DFT results

Task: estimate the r2SCAN+D4 result for quartz (silicon(IV) oxide) (P3<sub>1</sub>21).
Answer: energy difference ΔE with respect to the P41212 phase -14.41 meV atom⁻¹